Computed values

Task: estimate the r2SCAN result for monoclinic Li4RhSbO6 (C2, no. 5).
Answer: high-frequency edge of the phonon DOS 687 cm⁻¹, maximum ωLO(Γ) 687 cm⁻¹, phonon band center 373 cm⁻¹, equivalent Debye temperature for the first phonon frequency moment 715 K, maximum phonon gap width Δω_max 0 cm⁻¹ and zero-point energy (ZPE) 69.3 meV atom⁻¹